| crystal | symmetry | system | functional | result |
|---|---|---|---|---|
| ZrSSe | - | sheet, -1.6% biaxial strain in its plane | DFT-PBEsol | mean nearest-neighbour distance 2.578 Å; thickness excluding van der Waals radii 3.081 Å; shortest Zr–neighbor distance in the first coordination shell 2.531 Å; longest Zr–neighbour distance in the first coordination sphere 2.672 Å |
| TaHfWC3 | Imm2 | lattice parameters set to TaNbWC3 values | DFT-PBE | mean nearest-neighbour distance 2.207 Å; mean distance between the hafnium site and the 6 closest atoms 2.239 Å |